uptake of one C6H6O3 by aqueous [WO3(OH)]⁻ to form [WO2(C6H5O3)(OH)2]⁻, ligand, in any protonation state: maltolate
functional: ωB97M-V/SMD//B3LYP-D4 with 12 explicit outer waters plus a DLPNO-CCSD(T) correction found without them
remark: not checked against measurements, and ωB97M-V/SMD's mean absolute error on binding constants is 2.5 log units
decimal logarithm of the equilibrium constant K at 25 °C: 6.6

aqueous equilibrium [WO3(H2SiO4)]²⁻ + H4SiO4 + H2O ⇌ [WO2(H2SiO4)(H3SiO4)(OH)(H2O)]²⁻, ligand, in any protonation state: silicate
functional: r2SCAN-D4/SMD//B3LYP-D4 with no outer waters
remark: not checked against measurements, and ωB97M-V/SMD's mean absolute error on binding constants is 9.3 log units
decimal logarithm of the equilibrium constant K at 25 °C: 2.8

complexation of aqueous [Pt(OH)4(H2O)2] by NH3 to form [Pt(NH3)(OH)4(H2O)] with loss of H2O
functional: r2SCAN-D4/SMD//B3LYP-D4 with 12 explicit outer waters
remark: not checked against measurements, and ωB97M-V/SMD's mean absolute error on binding constants is 2.5 log units
decimal logarithm of the equilibrium constant K at 25 °C: 11.6

ligand-exchange equilibrium [TaO(OH)4(H2O)]⁻ + C6H6O ⇌ [Ta(C6H5O)(OH)5]⁻ + H2O in water, ligand, in any protonation state: phenolate
functional: r2SCAN-D4/SMD//B3LYP-D4 with no outer waters
remark: not checked against measurements, and ωB97M-V/SMD's mean absolute error on binding constants is 9.3 log units
decimal logarithm of the equilibrium constant K at 25 °C: 2.0